DFT results

crystal & space group & method & remark & net magnetic moment [μB per atom] \\
\hline
ordered Hg0.5Zn0.5Br2 & #166 & r2SCAN+rVV10 & - & 0.00 \\
In3GeO6 & Ia-3 & r²SCAN & - & 0.00 \\
BAsO3 & #19 & HSE06+D3 & - & 0.00 \\
YTh5N4 & P-3m1 & r²SCAN & - & 0.00 \\
Ca10Sr5Li2Si4S18 & #166 & r2SCAN+rVV10 & - & 0.00 \\
BiSnRa4 & #123 & r²SCAN & - & 0.15 \\
Ga2MgN2 & #166 & HSE & - & 0.00 \\
Cs3TaO6 & #42 & HSE & - & 0.00 \\
CaCuAg5 & I-4m2 & GGA-PBEsol & - & 0.00 \\
MgNb4Se8 & F-43m & r²SCAN & - & 0.00 \\
GaS & #166 & r2SCAN+rVV10 & - & 0.00 \\
Bi2La & #58 & r2SCAN+rVV10 & - & 0.00 \\
Zr2CN & C2/m & r²SCAN & - & 0.00 \\
NiSiTeO6 & #149 & r2SCAN+U & - & 0.00 \\
SnSbSe3 & #11 & r2SCAN+rVV10 & - & 0.00 \\
Mg4Cd3ZnTe8 & P-4 & r2SCAN+rVV10 & - & 0.00 \\
Ni2Y2O7 & #227 & HSEsol & - & 0.00 \\
TaO2Br & #191 & r²SCAN & - & 0.00 \\
CuLiS & #216 & r2SCAN+D4 & - & 0.00 \\
Sn3Pd4Zr4Sb & #215 & r²SCAN & - & 0.00 \\
MnBa8Ge & #129 & r²SCAN & - & 0.01 \\
2H-Ge0.5Si0.5 & - & r²SCAN & - & 0.00 \\
Ba5B4O10F2 & #15 & r²SCAN & - & 0.00 \\
LuRuSi3 & Cmmm & r²SCAN & - & 0.00 \\
CrPdF6 & #2 & r2SCAN+U & - & 0.00 \\
In8PtY2 & #123 & r²SCAN & - & 0.00 \\
Cu2Sm3O6 & #139 & r²SCAN & 4f moments left out & 0.00 \\
ordered Ge0.75Si0.25O2 & #65 & r2SCAN0 & - & 0.00 \\
ZrLi2S3 & #12 & r²SCAN & - & 0.00 \\
Ga2ZnIr2OsGe2 & #34 & r²SCAN & - & 0.00 \\
BiLiSe2 & #227 & r²SCAN & - & 0.00 \\
NaB3Se5 & #33 & r²SCAN & - & 0.00 \\